Simulation summary

[r2SCAN+U] SrNiTeO₆ (space group P312, #149): isochoric specific heat at 298 K = 0.437 J/(g K)
[r²SCAN] CsAlSiO₄ (space group Pna2₁, #33): isochoric specific heat at 298 K = 0.473 J/(g K)
[r²SCAN] Rb2C2O4 (space group Pbam): isochoric specific heat at 298 K = 0.529 J/(g K)
[r²SCAN] SrSm2Al2O7 (space group I4/mmm): isochoric specific heat at 298 K = 0.409 J/(g K)
[r2SCAN+rVV10] Sr2CaBi2 (space group P-3m1): isochoric specific heat at 298 K = 0.193 J/(g K)
[r2SCAN+U+rVV10] NiS₂O₆F₂ (space group P3̄, #147): isochoric specific heat at 298 K = 0.692 J/(g K)
[r²SCAN] Sr₂Ta₂O₇ (space group C2/m, #12): isochoric specific heat at 298 K = 0.331 J/(g K)
[r2SCAN+U] TiVO₄ (space group C2/m, #12): isochoric specific heat at 298 K = 0.668 J/(g K)
[r²SCAN] FeAsP (space group Pmn2₁, #31): isochoric specific heat at 298 K = 0.393 J/(g K)
[r2SCAN+rVV10] Zn₃TeSe₂ (space group Cc, #9): isochoric specific heat at 298 K = 0.296 J/(g K)
[r²SCAN] Hg₃BeS₄ (space group I4̄2m, #121): isochoric specific heat at 298 K = 0.242 J/(g K)
[r²SCAN] LaTeF (space group P6₃/mmc, #194): isochoric specific heat at 298 K = 0.249 J/(g K)
[r²SCAN] Zn₂As₂O₇ (space group C2/c, #15): isochoric specific heat at 298 K = 0.515 J/(g K)
[r2SCAN+rVV10] PdH2S4O14 (space group P21/c): isochoric specific heat at 298 K = 0.670 J/(g K)
[r2SCAN+rVV10] K₃GdAs₂S₈ (space group C2/c, #15): isochoric specific heat at 298 K = 0.468 J/(g K)
[r2SCAN+U+rVV10] NH₄FeBr₃ (space group P1, #1): isochoric specific heat at 298 K = 0.463 J/(g K)